Simulation summary

RePd5 [Cmmm]
functional: PET-OMat-S (machine-learned potential)
volume per atom: 15.1 Å³/atom